Calculated properties

1. SnMoSe4 in No. 10: SCAN (remark: doubtful: it includes the strain energy of another functional's geometry) energy of formation -0.29 eV per atom
2. V2WMoS8 in P-6m2, -1% uniaxial strain along [1-100]: PBE+D3(BJ) mean transverse strain 0.186 %